First-principles data

r2SCAN meta-GGA run on interstitial O near the interface of amorphous SiO2 on amorphous InGaZnO4, 4.7 Å into the amorphous InGaZnO4 from interface 1, bonded to 1 Ga + 1 In + 1 O at charge +2, bonded to 2 Ga + 2 In at charge -2 (remark: one site in one model; a metastable level in HSE06; the glass itself may hold the carrier; its depth differs with its charge; the same calculation in HSE06 missed its lab check) finished: E(+2/+1) − E_V, with E_V of amorphous InGaZnO4 = 0.13 eV
LAK on r2SCAN geometries run on amorphous Ga2O3 (a-Ga2O3), Ga atom (bonded to 4 O; to 5 O without the defect; 2.31 Å from the defect) at an O vacancy (charge 0; the missing O was bonded to 3 Ga; nearest metals Ga at 1.4 Å, Ga at 1.7 Å, Ga at 2.3 Å, Ga at 3.3 Å and Ga at 3.4 Å) (remark: such values missed their lab check; a learned potential made the glass; includes a lasting rearrangement of the glass) finished: ⁷¹Ga quadrupole coupling constant (C_Q) = 33.1 MHz